rupture of the Si–N linkage of Si(NHSiH<sub>3</sub>)<sub>2</sub>(NH<sub>2</sub>)-NH<sub>2</sub>, a molecular model of silicon nitride, by F⁻ together with NH<sub>4</sub>⁺ in aqueous medium, 3 more waters included explicitly, 1 mol dm⁻³ etchant with its components already associated, proceeds associatively; r2SCAN-D4/SMD//B3LYP-D4 (remark: this method missed its lab check); relative Gibbs energy of the pre-reactive complex (25 °C, separated reactants as zero) 13.6 kJ mol⁻¹; free energy of the Si–F bond-forming transition state TS1 relative to the isolated reactants at 25 °C 41.8 kJ mol⁻¹; free energy of intermediate 1 (adduct) at 25 °C with respect to the separated reactants -16.0 kJ mol⁻¹; ΔG of the second intermediate vs. separated reactants (adduct, 25 °C) -18.2 kJ mol⁻¹; ΔG of TS2 vs. separated reactants (Si–N cleavage, 25 °C) 9.0 kJ mol⁻¹; free energy of the product complex with respect to the isolated reactants at 25 °C -60.4 kJ mol⁻¹